Calculated properties

compound & symmetry & case & method & remark & E$_{vac}$ − E$_{VBM}$ [eV] & observed \\
\hline
Rb2AgVSe4 & Fddd & (100) surface, 4.4 Å film & HISS & - & 5.19 & - \\
Pb4STe3 & C2/m & (100) surface, 21.8 Å film & rSCAN & - & 5.31 & - \\
Cs$_{2}$LaAgI$_{6}$ & P-3m1 & (10-10) surface, 7.2 Å thick film & HSE06 & - & 5.72 & - \\
Pt$_{3}$NiO$_{8}$ & - & nanosheet & BEEF-vdW & - & 7.53 & - \\
Ba$_{2}$YO$_{3}$F & P4/nmm & (100) surface, 4.3 Å thick film & HSE12s & - & 4.84 & - \\
Mg$_{2}$Cd$_{3}$S$_{3}$Se$_{2}$ & R3m & (11-20) surface, 6.2 Å thick film & HSE06 & - & 6.34 & - \\
Rb2AuCuTe2 & - & (100) film, about 8 Å thick (on the ordered crystal's own axes), with K for the outermost Rb & PBEsol+SOC & - & 3.63 & - \\
Li$_{2}$TeS$_{3}$ & P2$_{1}$/c & (010) surface, 17.0 Å thick film & TASK & - & 6.62 & - \\
Mg$_{2}$V$_{3}$O$_{8}$ & C2/m & (100) surface, 9.8 Å thick film & r²SCAN & - & 3.35 & - \\
InGaSe$_{3}$ & P2$_{1}$/m & nanosheet, 1 layer thick & GAM & doubtful & 5.66 & - \\
RbICl & P-1 & (100) surface, 13.7 Å thick film & HSE06 & - & 6.04 & - \\
Ge$_{9}$C & - & (010) slab, roughly 8 Å in thickness, outermost Ge sites occupied by Si & r²SCAN & - & 4.82 & - \\
MgHgSe2 & Pna21 & (100) surface, 7.4 Å film & TM & - & 5.87 & - \\
Ca$_{2}$HfO$_{4}$ & Pbam & (100) surface, 8.5 Å thick film & HSE06 & - & 6.51 & - \\
PbO2 & Pnma & (001) surface, 14.1 Å film & AM05 & doubtful: the cells may differ in a second way, such as a distortion that only some of them made, so their differences needn't come from the stated change & 7.66 & - \\
wurtzite CdTe & - & (10-10) surface, 4.0 Å thick film & LDA & - & 5.62 & CdTe (F-43m): ionisation energy 5.7 eV \\
MgCdTe2 & R3m & (11-20) surface, 11.4 Å film & HSE12 & - & 6.15 & - \\
Pb4SnTe5 & Immm & (100) surface, 6.8 Å film & r²SCAN & - & 4.34 & - \\
CuIn2PSe2 & I-4m2 & (100) surface, 4.1 Å film & HSE12 & - & 5.59 & - \\
Ga$_{4}$BP$_{4}$Sb & - & (11-20) slab, thickness t ≈ 8 Å (ordered-cell indices), As substitution at the outermost P sites & HSE06 & - & 5.04 & - \\
Cs$_{2}$AuMnBr$_{6}$ & I4/mmm & (100) surface, 3.9 Å thick film & HISS & - & 7.15 & - \\
In$_{4}$AlN$_{3}$P$_{2}$ & R3m & (11-20) surface, 7.3 Å thick film & r²SCAN & - & 5.27 & - \\
Hf$_{2}$ZrSnS$_{8}$ & C2/m & nanosheet, 2 layers thick & HSE06+D3(BJ) & - & 7.20 & - \\
Pb$_{2}$SeO$_{4}$F$_{2}$ & C2/c & (110) surface, 8.7 Å thick film & HSE06 & - & 6.88 & - \\
MgCd$_{2}$Cl$_{6}$ & C2/m & nanosheet, 1 layer thick & r2SCAN+D4 & - & 8.34 & - \\
CuSnBiSe3 & P21/m & (001) surface, 8.8 Å film & HSE06 & - & 4.95 & - \\
rhombohedral Bi2Te3 & R-3m & sheet, 1 layer & rev-vdW-DF2 & - & 5.59 & Bi2Te3 (R-3m): ionisation energy 5.3 eV (photoemission threshold) \\
Pb$_{2}$CdS$_{3}$ & Cmcm & (001) surface, 8.7 Å thick film & HSE12 & - & 5.06 & - \\
K$_{2}$Pd$_{3}$Te$_{4}$ & Fmmm & (001) surface, 13.5 Å thick film & HSE06 & - & 3.91 & - \\
Mg$_{2}$Nb$_{2}$O$_{7}$ & C2/m & (010) surface, 4.4 Å thick film & PBEsol & - & 6.58 & - \\
TiGeTe$_{4}$ & - & neutral Te-on-Ti antisite (Te$_{Ti}$) in a sheet, supercell size: 36 atoms & PBEsol & doubtful & 4.34 & - \\
GeSi$_{3}$ & I-42d & (110) surface, H-terminated 15.5 Å slab & LAK & - & 4.78 & - \\